r²SCAN+rVV10 run on Fm-3m ScAs(100) on P63mc ZnO(11-20) (remark: this method failed a lab check: work of separation) finished: interfacial work of separation = 2.34 J/m^2
r²SCAN+rVV10 run on film of silicon ditelluride (0001) on magnesium bromide (0001) (remark: this method failed a lab check: work of separation) finished: interfacial work of separation = 0.226 J/m^2